Compound  Symmetry  System  Method  Remark  Mean electron mass [electron masses]
Cs4Ca2Cl4IBr3  Amm2  -  DFT-HSE06  -  0.38
CaSnP2O8  C2/m  -  AK13  -  1.15
Hf2PtSe4Te2  Cm  -  r2SCAN+D3(BJ)  doubtful  1.59
La4SiGeBr4  P2/m  -  EV93  doubtful  0.45
GeSe (germanium monoselenide)  R-3m  atomically thin sheet, 3 layers  DFT-HSE06  -  0.27
SrI2 (strontium iodide)  R-3m  -  mBEEF  -  0.72
CsBrF6 (caesium hexafluorobromate)  R-3m  -  DFT-PBEsol  doubtful  2.92
BaCu2HfSe4  I222  -  DFT-r2SCAN  -  0.55
Li2TlAsSe2S2  Fmm2  -  DFT-PBEsol  doubtful  0.67
Zn4AlIn3N4O4  P1  -  DFT-PBEsol  -  0.10
Hf2PtSe4TeS  Cm  -  r2SCAN+D3(BJ)  doubtful  0.98
AgCdInS3  Cm  -  HISS  -  0.18
Hf2ZrS4Se2  C2  -  DFT (LDA)  doubtful  0.53
Bi2OSF2  Pmc21  -  vdW-DF3-opt2  doubtful  0.67
AuSnInSe3  Cmcm  -  r2SCAN+D3(BJ)-ATM  doubtful  0.24
ScInW2O8  P-3m1  -  DFT-r2SCAN  -  1.22